Simulation summary

With r²SCAN, we obtain for Rh4As4TeSe3 (R3, rhombohedral) a speed of sound (shear waves, polycrystal) of 3.298 km s⁻¹ and a Debye temperature from elastic constants of 413.0 K.
With r²SCAN, we obtain for Mg4As7P (P1) a speed of sound (shear waves, polycrystal) of 2.433 km s⁻¹ and a Debye temperature from elastic constants of 272.5 K.